First-principles data

## amorphous SiO2 with 4.1 OH/nm², reaction O-H* + MoO2Cl2 → O-MoO2Cl* + HCl at a full inhibitor layer of phenylphosphonic acid (bound by PhPO3H2 + OH* → PC6H6O3* + H2O; 3.4 per nm²), less one molecule per cell,, 1.45 nm² cell
r2SCAN+rVV10 results
remark: one patch of a glass that a learned potential made; the slab has a lower form
reacting H-Cl distance at the transition state: 1.31 Å
reacting Mo-O distance at the transition state: 2.04 Å
reacting O-H distance at the transition state: 1.82 Å
reacting Mo-Cl distance at the transition state: 2.87 Å

## amorphous HfO2 with 6.7 OH/nm², reaction O-H* + HfCpCl3 → O-Hf(C5H5)Cl2* + HCl (HfCpCl3 = trichloro(cyclopentadienyl)hafnium) at a full inhibitor layer of acetylacetone (enol) (bound by Hacac + OH* → C5H7O2* + H2O; 3.3 per nm²), 1.19 nm² cell
r2SCAN+rVV10 results
remark: a surface atom is drawn up, over an unknown barrier; an unconfirmed saddle; one patch of a glass that a learned potential made
reacting H-Cl distance at the transition state: 1.30 Å
reacting Hf-O distance at the transition state: 1.90 Å
reacting O-H distance at the transition state: 2.25 Å
reacting Hf-Cl distance at the transition state: 4.04 Å